Crystal & System & Method & Remark & Defect segregation energy E$_{seg}$, referenced to the same defect in bulk silicon (negative if bound) [eV] \\
\hline
diffusion of the pair of substitutional As and a vacancy on Si sites along the Σ5 (001) twist grain boundary in diamond-cubic Si & charge 0 & DD-PBE0 & not checked against measurements & -1.98 \\